Mn(C4H4N2)2(SeCN)2 [C2/m] by r2SCAN+rVV10 shifted to the HSE06 gap → refractive index at 589 nm (at 31° from c) 1.71, refractive index at 589 nm (along b) 1.77, refractive index at 589 nm (at 58° from a) 2.32
Ba2PaScAs4 [P2/m] by r2SCAN shifted to the HSE06 gap with spin–orbit coupling → refractive index at 589 nm (at 53° from a) 3.26, refractive index at 589 nm (along b) 3.56, refractive index at 589 nm (at 35° from c) 3.78
C12H8CdN2O4S [P-421m] by r2SCAN+rVV10 shifted to the HSE06 gap → refractive index at 589 nm (across c) 1.63, refractive index at 589 nm (along c) 2.12
HfO2 [Pbcn] by r2SCAN shifted to the HSE06 gap → refractive index at 589 nm (along a) 2.06, refractive index at 589 nm (along b) 2.02, refractive index at 589 nm (along c) 2.08; vs experimental value: HfO2 (phase not stated): refractive index = 1.95 (infrared)
Cd7P10 [Fdd2] by r2SCAN shifted to the HSE06 gap → refractive index at 589 nm (along a) 3.99, refractive index at 589 nm (along b) 3.94, refractive index at 589 nm (along c) 3.95
Li2In2TeS3 [C2] by r2SCAN+rVV10 shifted to the HSE06 gap → refractive index at 589 nm (at 29° from a) 2.43, refractive index at 589 nm (along b) 2.47, refractive index at 589 nm (at 55° from c) 2.47
CsSmSnS3 [P21/m] by r2SCAN+rVV10 shifted to the HSE06 gap → refractive index at 589 nm (at 5° from a) 2.41, refractive index at 589 nm (nearly perpendicular to the ab plane) 2.39, refractive index at 589 nm (along b) 3.06
Rb2RhS2 [Immm] by r2SCAN+rVV10 shifted to the HSE06 gap → refractive index at 589 nm (along a) 0.27, refractive index at 589 nm (along b) 2.42, refractive index at 589 nm (along c) 2.02
K5OI2Br [Immm] by r2SCAN+rVV10 shifted to the HSE06 gap → refractive index at 589 nm (along a) 1.69, refractive index at 589 nm (along b) 1.71, refractive index at 589 nm (along c) 1.71
HgCd(SeCN)4 [I-4] by r2SCAN shifted to the HSE06 gap → refractive index at 589 nm (across c) 2.17, refractive index at 589 nm (along c) 1.95
RbGaPo2 [I4/mcm] by r2SCAN shifted to the HSE06 gap with spin–orbit coupling → refractive index at 589 nm (across c) 2.78, refractive index at 589 nm (along c) 3.72
C32H20Cu2Mo4N4O17 [P-1] by r2SCAN+rVV10 shifted to the HSE06 gap → refractive index at 589 nm (at 36° from a) 1.77, refractive index at 589 nm (at 43° from c) 2.08, refractive index at 589 nm (at 11° from b) 2.19
Ag3Sb2F18 [P21/c] by r2SCAN+rVV10 shifted to the HSE06 gap → refractive index at 589 nm (nearly perpendicular to the bc plane) 1.62, refractive index at 589 nm (along b) 2.01, refractive index at 589 nm (at 3° from c) 2.05
C15H17N3O4S [P21] by r2SCAN+rVV10 shifted to the HSE06 gap → refractive index at 589 nm (along b) 1.63, refractive index at 589 nm (nearly perpendicular to the ab plane) 1.78, refractive index at 589 nm (at 7° from a) 1.90
TaVO5 [Pnma] by r2SCAN shifted to the HSE06 gap → refractive index at 589 nm (along a) 2.12, refractive index at 589 nm (along b) 2.13, refractive index at 589 nm (along c) 2.11
C30H28N2O14Zn3 [P-1] by r2SCAN+rVV10 shifted to the HSE06 gap → refractive index at 589 nm (at 50° from b) 1.65, refractive index at 589 nm (at 40° from b) 1.83, refractive index at 589 nm (at 39° from a) 1.85
Sr2Cr2O7 [C2/m] by r2SCAN+U shifted to the HSE06 gap → refractive index at 589 nm (along b) 2.04, refractive index at 589 nm (at 23° from c) 2.08, refractive index at 589 nm (at 12° from a) 4.13
CsBiSe2 [R3m] by r2SCAN+rVV10 shifted to the HSE06 gap → refractive index at 589 nm (across c) 3.63, refractive index at 589 nm (along c) 3.16
CaRuF6 [P312] by r2SCAN shifted to the HSE06 gap → refractive index at 589 nm (across c) 1.59, refractive index at 589 nm (along c) 1.62
Rb2N2F [C2/m] by r2SCAN shifted to the HSE06 gap → refractive index at 589 nm (at 25° from a) 0.80, refractive index at 589 nm (perpendicular to the ab plane) 1.61, refractive index at 589 nm (at 25° from b) 3.64
Ba4GaSbO8 [Cmmm] by r2SCAN shifted to the HSE06 gap → refractive index at 589 nm (along a) 1.98, refractive index at 589 nm (along b) 2.01, refractive index at 589 nm (along c) 1.98
ZnTiV(PO4)3 [Cc] by r2SCAN+U shifted to the HSE06 gap → refractive index at 589 nm (at 52° from c) 1.84, refractive index at 589 nm (along b) 1.84, refractive index at 589 nm (at 18° from a) 1.94
NH4LuCl4 [C2/c] by r2SCAN+rVV10 shifted to the HSE06 gap → refractive index at 589 nm (at 58° from a) 1.69, refractive index at 589 nm (along b) 1.72, refractive index at 589 nm (at 25° from c) 1.72
KCeP4O12 [P21/c] by r2SCAN+U shifted to the HSE06 gap → refractive index at 589 nm (along b) 1.55, refractive index at 589 nm (along a) 1.56, refractive index at 589 nm (perpendicular to the ab plane) 1.58
CaB2S4 [P21/c] by r2SCAN shifted to the HSE06 gap → refractive index at 589 nm (at 52° from c) 2.29, refractive index at 589 nm (at 32° from a) 2.34, refractive index at 589 nm (along b) 2.37
SrGa2B2O7 [Cmcm] by r2SCAN shifted to the HSE06 gap → refractive index at 589 nm (along a) 1.73, refractive index at 589 nm (along b) 1.73, refractive index at 589 nm (along c) 1.67
Cu2ZrTeSeS [C2/m] by r2SCAN shifted to the HSE06 gap → refractive index at 589 nm (along b) 3.19, refractive index at 589 nm (at 45° from a) 3.55, refractive index at 589 nm (at 34° from c) 4.11
GdYCBr2 [P3m1] by r2SCAN+rVV10 shifted to the HSE06 gap → refractive index at 589 nm (across c) 2.49, refractive index at 589 nm (along c) 2.66
Pu2Cl5 [C2/c] by r2SCAN+rVV10 shifted to the HSE06 gap → refractive index at 589 nm (at 10° from a) 1.85, refractive index at 589 nm (at 18° from c) 2.14, refractive index at 589 nm (along b) 2.14
AgAuCr2Se4 [P-6m2] by r2SCAN shifted to the HSE06 gap → refractive index at 589 nm (across c) 3.76, refractive index at 589 nm (along c) 3.70
AuSbSe [C2/c] by r2SCAN+rVV10 shifted to the HSE06 gap → refractive index at 589 nm (perpendicular to the ab plane) 4.49, refractive index at 589 nm (along a) 4.38, refractive index at 589 nm (along b) 4.49
Ca2Pt3O8 [R-3m] by r2SCAN shifted to the HSE06 gap → refractive index at 589 nm (across c) 2.38, refractive index at 589 nm (along c) 2.13